Q: What does r2SCAN+U give for LaLuV2O6 (Pmn21, #31)?
A: The highest magnetic moment on any atom is 1.45 μB, the magnetisation μ_0M is 0.00 T and the energy of the lowest non-ferromagnetic order relative to the ferromagnetic state is -31 meV per magnetic atom.

Task: estimate the r2SCAN+U result for Nb3VO5 (P-1, #2).
Answer: highest magnetic moment on any atom 1.47 μB, magnetisation μ_0M 0.00 T, magnitude of the spin polarization at the Fermi level 0.00 % and energy of the lowest non-ferromagnetic order relative to the ferromagnetic state -9 meV per magnetic atom

Task: estimate the r2SCAN meta-GGA result for full-Heusler Fe2TaGa.
Answer: highest magnetic moment on any atom 1.99 μB, magnetisation μ_0M 0.00 T, magnitude of the spin polarization at the Fermi level 0.00 % and energy of the lowest non-ferromagnetic order relative to the ferromagnetic state -14 meV per magnetic atom

Q: What does r2SCAN meta-GGA give for Fe2Rh (I4/mmm, #139)?
A: The highest magnetic moment on any atom is 3.14 μB, the magnetisation μ_0M is 2.12 T, the magnitude of the spin polarization at the Fermi level is 55 % and the energy of the lowest non-ferromagnetic order relative to the ferromagnetic state is 158 meV per magnetic atom.

In the lab, FeF3 (R-3c) shows a saturation magnetisation of 0.004 T (300 K). In the lab, FeF3 (pyrochlore, Fd-3m) shows an ordered moment of 3.32 μB (for Fe, neutron diffraction).
Task: estimate the r2SCAN+U result for ferric fluoride (FeF3) (P6322, #182).
Answer: highest magnetic moment on any atom 4.08 μB, magnetisation μ_0M 0.00 T and energy of the lowest non-ferromagnetic order relative to the ferromagnetic state -119 meV per magnetic atom

Task: estimate the r2SCAN+U result for Bi2FeScO6 (P21, #4).
Answer: highest magnetic moment on any atom 3.93 μB, magnetisation μ_0M 0.00 T and energy of the lowest non-ferromagnetic order relative to the ferromagnetic state -46 meV per magnetic atom

Q: What does r2SCAN meta-GGA give for niobium monoselenide (NbSe) (R-3m, #166) (remark: the magnetic order is undecided)?
A: The highest magnetic moment on any atom is 1.70 μB and the magnetisation μ_0M is 0.00 T.

Task: estimate the r2SCAN meta-GGA result for AgScV2Te4 (R3m).
Answer: highest magnetic moment on any atom 2.59 μB, magnetisation μ_0M 0.00 T and energy of the lowest non-ferromagnetic order relative to the ferromagnetic state -79 meV per magnetic atom

Q: What does r2SCAN meta-GGA give for GdAlWO6 (Pna21, #33) (remark: the magnetic order is undecided)?
A: The highest magnetic moment on any atom is 6.87 μB, the magnetisation μ_0M is 0.00 T and the energy of the lowest non-ferromagnetic order relative to the ferromagnetic state is -1 meV per magnetic atom.

Q: What does r2SCAN+U give for Cu3O4 (P4/m)?
A: The highest magnetic moment on any atom is 0.57 μB, the magnetisation μ_0M is 0.00 T and the energy of the lowest non-ferromagnetic order relative to the ferromagnetic state is -18 meV per magnetic atom.

Task: estimate the r2SCAN+U result for Na8Cu4Ti3SnO16 (P-1, #2) (remark: the magnetic order is undecided).
Answer: highest magnetic moment on any atom 0.69 μB, magnetisation μ_0M 0.13 T and energy of the lowest non-ferromagnetic order relative to the ferromagnetic state 0.0 meV per magnetic atom

Task: estimate the r2SCAN meta-GGA result for RuVO4 (Cmmm, #65).
Answer: highest magnetic moment on any atom 0.96 μB, magnetisation μ_0M 0.17 T, magnitude of the spin polarization at the Fermi level 80 % and energy of the lowest non-ferromagnetic order relative to the ferromagnetic state -38 meV per magnetic atom

Q: What does r2SCAN+U give for tin(II) tungstate (SnWO4) (Cmmm, #65)?
A: The highest magnetic moment on any atom is 0.93 μB, the magnetisation μ_0M is 0.00 T and the energy of the lowest non-ferromagnetic order relative to the ferromagnetic state is -37 meV per magnetic atom.

Task: estimate the r2SCAN+rVV10 result for ZnCo2S3 (I-4m2, #119).
Answer: highest magnetic moment on any atom 2.20 μB, magnetisation μ_0M 0.00 T and energy of the lowest non-ferromagnetic order relative to the ferromagnetic state -178 meV per magnetic atom

Q: What does r2SCAN meta-GGA give for NaTiO2 (Pmmn, #59)?
A: The highest magnetic moment on any atom is 0.57 μB, the magnetisation μ_0M is 0.00 T, the magnitude of the spin polarization at the Fermi level is 0.00 % and the energy of the lowest non-ferromagnetic order relative to the ferromagnetic state is -49.9 meV per magnetic atom.

Q: What does r2SCAN meta-GGA give for Fe3Pd2 (I4/mmm, #139)?
A: The highest magnetic moment on any atom is 3.27 μB, the magnetisation μ_0M is 1.72 T, the magnitude of the spin polarization at the Fermi level is 56 % and the energy of the lowest non-ferromagnetic order relative to the ferromagnetic state is 54 meV per magnetic atom.

Q: What does r2SCAN+rVV10 give for RbK2CoV2O8 (C2/m, #12) (remark: the magnetic order is undecided)?
A: The highest magnetic moment on any atom is 2.93 μB, the magnetisation μ_0M is 0.23 T and the energy of the lowest non-ferromagnetic order relative to the ferromagnetic state is 1 meV per magnetic atom.

Task: estimate the r2SCAN meta-GGA result for VMnCo2Sb2 (P-4m2, #115).
Answer: highest magnetic moment on any atom 3.86 μB, magnetisation μ_0M 0.48 T, magnitude of the spin polarization at the Fermi level 100 % and energy of the lowest non-ferromagnetic order relative to the ferromagnetic state 17 meV per magnetic atom

Task: estimate the r2SCAN meta-GGA result for ordered Hf0.25Ti0.75IrSn (P-43m, #215).
Answer: highest magnetic moment on any atom 0.59 μB, magnetisation μ_0M 0.16 T, magnitude of the spin polarization at the Fermi level 41 % and energy of the lowest non-ferromagnetic order relative to the ferromagnetic state 12 meV per magnetic atom

Task: estimate the r2SCAN+U result for InMo(BO3)2 (R-3, #148).
Answer: highest magnetic moment on any atom 1.83 μB, magnetisation μ_0M 0.00 T and energy of the lowest non-ferromagnetic order relative to the ferromagnetic state -1 meV per magnetic atom

Task: estimate the r2SCAN meta-GGA result for TiV2Si (Ama2, #40).
Answer: highest magnetic moment on any atom 1.17 μB, magnetisation μ_0M 0.00 T, magnitude of the spin polarization at the Fermi level 0.00 % and energy of the lowest non-ferromagnetic order relative to the ferromagnetic state -60 meV per magnetic atom

Task: estimate the r2SCAN meta-GGA result for ZnCoS2 (Pmc21, #26).
Answer: highest magnetic moment on any atom 2.28 μB, magnetisation μ_0M 0.00 T and energy of the lowest non-ferromagnetic order relative to the ferromagnetic state -108 meV per magnetic atom

Q: What does r2SCAN meta-GGA give for Mn2Co4InSn (R-3m, #166)?
A: The highest magnetic moment on any atom is 3.39 μB, the magnetisation μ_0M is 1.18 T, the magnitude of the spin polarization at the Fermi level is 34 % and the energy of the lowest non-ferromagnetic order relative to the ferromagnetic state is 6 meV per magnetic atom.

Q: What does r2SCANh give for Ba2TcSi7O18 (P312, #149) (remark: the magnetic order is undecided)?
A: The highest magnetic moment on any atom is 1.77 μB, the magnetisation μ_0M is 0.10 T and the energy of the lowest non-ferromagnetic order relative to the ferromagnetic state is 0.0 meV per magnetic atom.

Task: estimate the r2SCAN meta-GGA result for Fe5Co4Al (P4/m, #83).
Answer: highest magnetic moment on any atom 2.94 μB, magnetisation μ_0M 2.01 T, magnitude of the spin polarization at the Fermi level 14 % and energy of the lowest non-ferromagnetic order relative to the ferromagnetic state 159 meV per magnetic atom

Q: What does r2SCAN meta-GGA give for LiCoB4 (Pbam, #55) (remark: the magnetic order is undecided)?
A: The highest magnetic moment on any atom is 0.15 μB, the magnetisation μ_0M is 0.00 T, the magnitude of the spin polarization at the Fermi level is 0.00 % and the energy of the lowest non-ferromagnetic order relative to the ferromagnetic state is 0.0 meV per magnetic atom.

Task: estimate the r2SCAN+U+rVV10 result for LiCu2O3 (Immm, #71).
Answer: highest magnetic moment on any atom 0.80 μB, magnetisation μ_0M 0.00 T, magnitude of the spin polarization at the Fermi level 0.00 % and energy of the lowest non-ferromagnetic order relative to the ferromagnetic state -107 meV per magnetic atom

Q: What does r2SCAN+U give for Zr7Ti2O9 (P-62m, #189)?
A: The highest magnetic moment on any atom is 0.80 μB, the magnetisation μ_0M is 0.00 T, the magnitude of the spin polarization at the Fermi level is 0.00 % and the energy of the lowest non-ferromagnetic order relative to the ferromagnetic state is -95.6 meV per magnetic atom.

Task: estimate the r2SCAN meta-GGA result for RbRe2O6 (Fd-3m, #227).
Answer: highest magnetic moment on any atom 0.69 μB, magnetisation μ_0M 0.26 T, magnitude of the spin polarization at the Fermi level 92 % and energy of the lowest non-ferromagnetic order relative to the ferromagnetic state 40 meV per magnetic atom

Q: What does r2SCAN meta-GGA give for TlNi4O8 (I4/m, #87)?
A: The highest magnetic moment on any atom is 0.31 μB, the magnetisation μ_0M is 0.09 T, the magnitude of the spin polarization at the Fermi level is 100 % and the energy of the lowest non-ferromagnetic order relative to the ferromagnetic state is 7 meV per magnetic atom.

Task: estimate the DFT (PBEsol) result for TiCoB (Cmcm, #63).
Answer: highest magnetic moment on any atom 1.39 μB, magnetisation μ_0M 0.51 T, magnitude of the spin polarization at the Fermi level 54 % and energy of the lowest non-ferromagnetic order relative to the ferromagnetic state 15 meV per magnetic atom

Q: What does r2SCAN+rVV10 give for Sr4ONH2 (R-3m, #166) (remark: the magnetic order is undecided)?
A: The highest magnetic moment on any atom is 0.08 μB, the magnetisation μ_0M is 0.07 T and the magnitude of the spin polarization at the Fermi level is 75 %.